Computed values

Compound; Space group; Case; Functional; Electron work function [eV]; experiment
Rb3Ag; No. 11; (101) facet; r²SCAN; 1.94; -
SnTe3; No. 123; (210) facet; r2SCAN+rVV10; 4.49; -
KSrCu2Sb2; No. 164; (0001) facet; r2SCAN+rVV10; 1.57; -
G-phase MnAl12; -; (211) facet; r²SCAN; 4.23; -
CaHf3S6; C2/m; (001) surface; r2SCAN+rVV10; 1.97; -
SrBiHfO4; No. 107; (100) facet; r²SCAN; 3.38; -
HfRhBi; Pnma; (101) surface; r2SCAN+rVV10; 4.44; -
Ta6InSb; No. 200; (221) facet; r²SCAN; 4.01; -
Ta3B2; P4/mbm; (210) surface; r²SCAN; 4.48; -
CrMnCo4GaSn; P4/mmm; (112) surface; r²SCAN; 4.58; -
V3CoBe3B2; No. 189; (10-11) facet, non-spin-polarized; r²SCAN; 4.40; -
Cr23C6-type Fe23B6; -; (100) facet; r²SCAN; 4.37; -
A15 Ta3Sb; -; (211) facet; PBEsol; 3.93; -
VMn2Co3Ge3; No. 62; (110) facet; r²SCAN; 4.31; -
Ag3IO6; C2/m; (20-1) surface; r²SCAN; 6.92; -
Hf2Zr2CuAu; No. 123; (103) facet; r²SCAN; 3.98; -
KAl3SnP4; No. 156; (11-20) facet; r2SCAN+rVV10; 4.16; -
β-divanadium nitride; No. 162; (11-21) facet; r²SCAN; 4.33; -
C15 HfMo2; -; (311) facet; r²SCAN; 3.94; -
Ni3Ge; No. 194; (10-11) facet, non-spin-polarized; r²SCAN; 4.70; -
RuSb2O6; No. 136; (101) facet; r²SCAN; 4.71; -
La4InO3; No. 194; (10-16) facet; r²SCAN; 2.67; -
AgZn3; No. 115; (112) facet; r²SCAN; 4.33; -
CaPb5; P-3m1; (0001) surface; r²SCAN; 3.51; -
Mg6Ga2N; No. 123; (112) facet; r²SCAN; 3.89; -
zirconium mononitride; No. 194; (10-12) facet; r²SCAN; 3.55; ZrN (Fm-3m): work function 3.9 eV
HfB; Cmcm; (010) surface; r²SCAN; 3.49; -
MoTc2Si; No. 131; (210) facet; r²SCAN; 4.63; -
FeCo2Ni3Pt3; No. 5; (001) facet; r²SCAN; 5.06; -
YCrB4; No. 55; (010) facet; r2SCAN+rVV10; 4.28; -
FeCo2Ni; No. 123; (111) facet; r²SCAN; 4.95; -
Sc6Al2N; No. 225; (111) facet; r²SCAN; 3.83; -